First-principles data

| Formula | Case | Method | Remark | Mean bond distance between the antimony atom and its first neighbours [Å] | off-centre displacement of antimony [Å] | avg. NN bond length of the replaced host atom (undoped) [Å] |
|---|---|---|---|---|---|---|
| bulk InAs (F-43m) in which 1.56% of the arsenic sites are occupied by antimony (impurity density 2.8×10²⁰ cm⁻³) | ordered array of neutral impurities with -43m local symmetry, at the pure host's r2SCAN+rVV10 lattice parameters | r²SCAN | not checked against measurements | 2.767 | 0.00 | 2.634 |
| In2O3 (cubic, Ia-3) with a substitutional Sb content of 4.8×10²⁰/cm³ (1.56% of In lattice sites) | ordered neutral dopants, site coordinated by 6 O, undoped-host r2SCAN lattice, point symmetry -3 | r²SCAN | not checked against measurements | 2.036 | 0.00 | 2.183 |